Computed values

* Ti2CuRuNi2Al2 (P4mm), 2 + 2 superlattice: WC magnetic moment 0.01 μ_B/atom
* SrCo2As2 (I4/mmm): TPSS magnetic moment 0.22 μ_B/atom
* orthorhombic Cu2CoSn (No. 63): LDA (remark: doubtful) magnetic moment 0.07 μ_B/atom
* Co3Si2 (P-6m2): GGA-PBEsol magnetic moment 0.24 μ_B/atom